## rhombohedral scandium indium carbide (Sc2InC) (R-3m)
r²SCAN results
B_0: 89 GPa

## orthorhombic Ba8IrPd3 intermetallic (C222)
r²SCAN results
B_0: 15 GPa

## orthorhombic Y2Fe2Rh2IrB4 (Fmmm)
r²SCAN results
B_0: 207 GPa

## AgAl3As2Te2 (P-4m2)
r²SCAN+rVV10 results
B_0: 62 GPa

## tetragonal VFe2Pt9 intermetallic (P4/mmm)
r²SCAN results
B_0: 252 GPa

## orthorhombic Y4PtAu3 intermetallic (Pmm2)
r²SCAN results
B_0: 94 GPa

## cubic NbNi4Pt intermetallic (F-43m)
r²SCAN results
B_0: 249 GPa

## Ba2LaAg6 (P6/mmm)
r²SCAN results
B_0: 42 GPa

## Sr3Pd3Ga (C2/m)
r²SCAN results
B_0: 45 GPa

## tetragonal LaRh2GeP (P4/nmm)
r²SCAN results
B_0: 155 GPa

## HfTi2C (Cmmm)
r²SCAN results
B_0: 140 GPa

## monoclinic yttrium vanadium oxide (Y2VO5) (C2/c)
r²SCAN+U results
B_0: 96 GPa

## Ba2InZrSe5 (Cmc21)
r²SCAN+rVV10 results
B_0: 42 GPa

## Ni5InGa2 (I4/mmm)
r²SCAN results
B_0: 174 GPa

## YZr6Sn4 (R-3m)
r²SCAN results
B_0: 98 GPa

## cubic iron silicide (Fe15Si) (Pm-3m)
r²SCAN results
B_0: 177 GPa